Computed values

crystal, space group, functional, remark, E_f [eV atom⁻¹]
tetragonal La-Ag-Sn compound La2AgSn2, "P4/mbm, tetragonal", rMS-RPBEl, doubtful: it includes the strain energy of another functional's geometry, -0.69
tetragonal La2Sc4Ge3O2, "I4/mmm, tetragonal", r2SCAN+rVV10, -, -1.86